DFT results

Sr2TiRuO6 [P4/mbm]
functional: GGA-PBE
density of states within about 0.4 eV of the Fermi level: 0.265 states/eV per atom
spin polarisation near the Fermi level: -24.55 %
largest spin moment on one atom: 1.233 μB

CNbTa [R3m]
functional: RPBE
formation energy: -0.51 eV/atom